{"formula": "GaMe3 adsorbed on a free monolayer of MoSe2", "case": "molecularly adsorbed at 0.66 per nm²", "xc": "r2SCAN+rVV10", "net Bader charge on the adsorbate [e]": -0.04, "vacuum level shift on adsorption [eV]": 0.09}
{"formula": "HfS2 (P-3m1) with 5.56% of the S sites occupied by N (1.7×10²¹ cm⁻³)", "case": "layered bulk, neutral dopants in a periodic supercell, undoped r2SCAN+rVV10 lattice parameters, without SOC", "xc": "r2SCAN on r2SCAN+rVV10 geometries", "remark": "not checked against measurements", "dopant scattering potential for holes (rms matrix element times cell volume, between states 0.76 Å⁻¹ apart and 0.24 eV from the band edge) [eV Å³]": 26}
{"formula": "In-Ga-Zn oxide (amorphous, 2:1:3 metal atomic ratio)", "case": "Zn atom (neighbours O at 1.92, 1.96 and 1.99 Å; H at 1.65 Å; nearest metal Zn at 2.59 Å; 1.65 Å from the defect) at interstitial H (charge -1; as H on metal; nearest metals Zn at 1.6 Å, Zn at 1.7 Å, Ga at 2.5 Å, Zn at 2.5 Å and Ga at 3.0 Å)", "xc": "r2SCAN meta-GGA", "remark": "not checked against measurements; a learned potential made the glass; usually not the lowest form at this charge; without the cell's charged background, about 0.2 eV higher per unit of positive charge; with the core hole its sign may differ", "initial-state Zn 1s binding-energy shift (relative to its element's mean in the defect-free film) [eV]": 0.72, "initial-state Zn 1s binding-energy shift (relative to the same atom without the defect) [eV]": 0.44}
{"formula": "hydroxylated alpha-Al2O3 (0001) carrying 15.3 × 10¹⁴ bridging OH/cm²", "case": "band of the O-H stretch of hydrogen-bonded OH bonded to two Al (the lower in wavenumber of 2 such; one mode per cell) at the reacting site before the step O-H* + O-Hf(OH)3* → (O)2Hf(OH)2* + H2O (earlier: HfCl4 binds at O-H and loses Cl as HCl, then H2O replaces the grafted group's Cl with OH, releasing HCl (three times)), simulation cell of 1.4 nm²", "xc": "r2SCAN+rVV10", "mean length of the stretching bonds [Å]": 0.971, "Cartesian force constant between the bond's two atoms (along the bond) [eV/Å²]": 44.6, "hydrogen-bond length from H to O [Å]": 1.92}
{"formula": "short-circuited Mo(110)/Pca2_1-Hf0.5Zr0.5O2(001)/Mo(110) heterostructure", "case": "8 cation planes thick, ordered alloy, bcc Mo strained to fit the film, abrupt single-domain model, polarization counted from cubic fluorite, with Zn in place of all the outermost cations and 1 O removed for each outermost cation at its top interface, polarized toward the top interface, at the interface that the polarization points toward", "xc": "r2SCAN+rVV10", "remark": "not checked against measurements; the film became distorted at an interface; the film reconstructed here", "distance from the film's outermost cations to the electrode's first plane [Å]": 2.24, "buckling of the electrode's first plane [Å]": 0.39, "Bader charge of the nearer half of the electrode [e/nm²]": 2.05}
{"formula": "Ru(EtCp)2 adsorbed on bare Ta(110)", "case": "coverage 0.81 per nm², intact", "xc": "vdW-DF2", "remark": "the same calculation in r2SCAN+rVV10 missed its lab check; partly dissociated, with a bond stretched by over 18%; at best metastable, as a reacted form is lower in r2SCAN+rVV10", "adsorption energy (negative if bound) [eV]": -2.73}
{"formula": "monoclinic HfO2", "sg": "P21/c", "case": "Ba on Hf's site next to W on Hf's site, charge -1, spin 1/2, about C1 symmetry, nucleus: Hf with 7 O at 2.06 to 2.19 Å, 3.24 Å from the atom with the most spin", "xc": "HSE06 hybrid DFT", "remark": "hardly checked against measurements for such a metal; the isotropic part lacks core polarization", "principal ¹⁷⁷Hf hyperfine value (smallest in size) [MHz]": 33.9, "principal ¹⁷⁷Hf hyperfine value (middle in size) [MHz]": 34.8, "principal ¹⁷⁷Hf hyperfine value (largest in size) [MHz]": 38.3}
{"formula": "rutile TiO2", "case": "substitutional Au on the Ti site, charge -3, atom: O with 2 Ti at 1.86 Å and 1 Au at 2.09 Å, 2.1 Å from the defect", "xc": "HSE06 ΔSCF on r2SCAN geometries", "remark": "such values missed their lab check", "core-level O 1s binding-energy shift (relative to the perfect crystal) [eV]": 0.20}
{"formula": "vanadium on Zr's site in free-standing monolayer ZrNCl (β)", "xc": "r2SCAN+rVV10", "most stable charge with Fermi level in mid gap [e]": 1}
{"formula": "zinc blende AlN with Mg on 37.5% of the cation sites and Mo on 12.5% of the cation sites", "case": "stress-free, one quasi-random Al24Mg18Mo6N48 cell", "xc": "HSE06 on r2SCAN+rVV10 geometries", "remark": "not checked against measurements; an electronic state is unsure", "highest filled level relative to the wurtzite phase's (aligned at the anions) [eV]": -0.07, "lowest empty level relative to the wurtzite phase's (aligned at the anions) [eV]": 0.73}
{"formula": "clean Ge(100)-p(2×2) with buckled dimers", "case": "reaction H2S → SH* + H* (dissociative adsorption), surface supercell of 1.28 nm²", "xc": "r2SCAN+rVV10", "H-Ge distance at the transition state (a bond that the reaction forms) [Å]": 1.86, "S-Ge distance at the transition state (a bond that the reaction forms) [Å]": 2.40, "H-S distance at the transition state (a bond that the reaction breaks) [Å]": 1.69, "lower bound on the transition state's imaginary frequency [cm-1]": 753}
{"formula": "SiGe:V (F-43m, N_V = 3.7×10²⁰ cm⁻³, 1.56% of Si sites)", "case": "long-range-ordered alloy, regularly spaced neutral dopants, constrained to the pristine r2SCAN cell, no SO coupling", "xc": "TASK on r2SCAN geometries", "remark": "not checked against measurements", "share of the conduction band edge on V [%]": 13, "spin splitting of the conduction band edge (minority minus majority) [eV]": 0.023}
{"formula": "dimerized Si(100) (2×1) fully covered by OH/H pairs, one per dimer, with the OH groups in line along one side of the row", "case": "Al atom (bonded to C and 2 Cl, and to O of the surface) of intact adsorbed AlMeCl2, at a coverage of 0.85/nm²", "xc": "PBEsol ΔSCF on r2SCAN+rVV10 geometries", "remark": "not checked against measurements; the surface is metastable, as it has a lower form", "core-level Al 2p3/2 binding-energy shift (relative to Al bonded to C and 2 Cl in gaseous AlMeCl2) [eV]": -2.72}
{"formula": "amorphous In-Zn oxide (In:Zn = 1:2)", "case": "O atom (neighbours Zn at 1.93 Å (which has 4 O), Zn at 1.96 Å (4 O), In at 2.16 Å (6 O), Zn at 2.28 Å (5 O); 3.98 Å from the defect) at an O vacancy (charge 0; the missing O was bonded to 1 In and 3 Zn; nearest metals Zn at 1.5 Å, Zn at 1.7 Å, Zn at 1.8 Å, In at 2.8 Å and In at 2.9 Å)", "xc": "r2SCAN meta-GGA", "remark": "such values missed their lab check; a learned potential made the glass", "quadrupole coupling C_Q of ¹⁷O [MHz]": 1.94, "field-gradient asymmetry η": 0.24}
{"formula": "In-Ga-Zn oxide (amorphous, 2:3:1 metal atomic ratio)", "case": "Zn atom (bonded to 4 O at 1.89 to 2.34 Å), defect-free, melt-quenched sample 3", "xc": "r2SCAN with semicore states", "remark": "such values missed their lab check; a learned potential made the glass", "quadrupole coupling C_Q of ⁶⁷Zn [MHz]": 29.9}
{"formula": "surface reaction (CH3)2NNH2_ads → N(CH3)2_ads + NH2_ads on Ru(0001) with a F precoverage of 11.8 × 10¹⁴ atoms/cm²", "case": "A = 1.02 nm²", "xc": "harmonic transition-state theory on optB88-vdW//rev-vdW-DF2", "remark": "the same calculation in rev-vdW-DF2 missed its lab check on clean surfaces' barriers; the barrier may be too high, as the path starts above the reactants' lowest state; any barrier to entering the layer is left out; may be too fast, as any rise to the separated fragments isn't counted", "log10 of the reaction probability per collision from the gas (300 °C, if the layer doesn't block it)": -0.5}